Computed values

Compound & Space group & Case & Theory & Remark & Surface energy [J/m2] \\
\hline
BaS$_{3}$Ta (10$\bar{1}$0) & P6$_{3}$/mmc, no. 194 & 5.9 Å film & DFT-r2SCAN & doubtful: it includes the strain energy of another functional's geometry & 0.31 \\
ordered W$_{0.25}$Mo$_{0.75}$ (0001) & R$\bar{3}$m, no. 166 & 3.6 Å film & EAM (force field) & - & 2.86 \\
hexagonal close-packed lutecium (0001) & - & 10.9 Å film & WC & doubtful: it includes the strain energy of another functional's geometry & 1.27 \\
As$_{4}$Ca$_{4}$GaLi (010) & Cm, no. 8 & 6.4 Å film & PBE+D3(BJ) & doubtful: it includes the strain energy of another functional's geometry & 1.04 \\
chalcopyrite copper aluminum telluride (110) & - & 8.6 Å film & SevenNet-0 (machine-learned potential) & - & 0.31 \\
NiCu & C2/m & (110) surface, 9.6 Å film & MEAM (force field) & - & 1.75 \\
MnNiAl2 & P4/mmm & (110) surface, 9.9 Å film & DFT-PBE & - & 1.77 \\
ordered Sn$_{0.2}$Ge$_{0.8}$S$_{0.2}$Te$_{0.8}$ (11$\bar{2}$0) & R3m, no. 160 & 8.4 Å film & PET-OMat-S (machine-learned potential) & - & 0.20 \\
tetragonal rutile vanadium(IV) oxide (001) & - & 4.2 Å film & DFT-PBE & doubtful: it includes the strain energy of another functional's geometry & 1.44 \\
C$_{3}$NbTaTi (010) & Imm2, no. 44 & 4.4 Å film & DFT-PBE & - & 1.74 \\
LaAgOS & P4/nmm & (100) surface, 8.1 Å film & PET-OMAD-S (machine-learned potential) & - & 0.56 \\
BaH$_{6}$Pb (11$\bar{2}$0) & R$\bar{3}$m, no. 166 & 7.2 Å film & WC & doubtful: it includes the strain energy of another functional's geometry & 0.26 \\